Simulation summary

formula	symmetry	case	theory	result
Pd3Ni3Mn2N2	P4mm, no. 99	-1.6% uniaxial strain along [001]	SevenNet-l3i5 (machine-learned potential)	volume 12.5 Å³/atom
Li2PdO2	Immm, no. 71	-2.25% uniaxial strain along [010]	GW (G₀W₀@PBEsol)	theoretical smallest direct gap 3.404 eV